Simulation summary

Within LAK, HfO8Ti2Zr (No. 21) is found to have a theoretical band gap of 2.8 eV.
Within PBE, Co8Ge5Si3 (R3) (+4.5% shear strain between [0001] and [1-100]) is found to have a theoretical band gap of 0.0 eV.
Within HSE06@PBE, GaAl2B3N6 (Amm2) is found to have a theoretical band gap of 3.6 eV.
Within PBE, F2Ga2HfP4Zr (No. 44) (P = 8 GPa) is found to have a theoretical band gap of 0.0 eV.